First-principles data

crystal, symmetry, theory, average bond length from Au to its 6 closest atoms [Å]
Ni4Au3In3, "P2/m, no. 10", DFT-r2SCAN, 2.670